Computed values

Calculations on Ba7Sr8PdO32 (space group P1, no. 1) with r2SCAN0 yield a net spin moment of 0.00 μB/atom.